1. Ga4PAs2Sb in Pmm2: r2SCAN speed of sound (shear waves, polycrystal) 2.967 km s⁻¹, Debye temperature (elastic) 341.7 K
2. Sr3SeTe2 in Immm, no. 71: PBEsol speed of sound (shear waves, polycrystal) 2.214 km s⁻¹, Debye temperature (elastic) 225.9 K
3. Sn3TeSeI2 in Cm: PET-OMAD-S (machine-learned potential) speed of sound (shear waves, polycrystal) 1.172 km s⁻¹, Debye temperature (elastic) 119.9 K
4. RbKNaRhH6 in P3m1, no. 156: MACE-MPA-0 (machine-learned potential) speed of sound (shear waves, polycrystal) 1.833 km s⁻¹, Debye temperature (elastic) 236.5 K
5. NiPtAs4 in P21/c: SevenNet-l3i5 (machine-learned potential) speed of sound (shear waves, polycrystal) 2.225 km s⁻¹, Debye temperature (elastic) 287.1 K
6. Li4Sn2Se3STe2 in P1, no. 1: PBEsol speed of sound (shear waves, polycrystal) 1.565 km s⁻¹, Debye temperature (elastic) 175.1 K
7. Zr8SiGe3 in P422: MACE-MPA-0 (machine-learned potential) speed of sound (shear waves, polycrystal) 3.330 km s⁻¹, Debye temperature (elastic) 405.0 K
8. Al2PTaO8 in Cmmm, no. 65: PBEsol speed of sound (shear waves, polycrystal) 4.952 km s⁻¹, Debye temperature (elastic) 781.8 K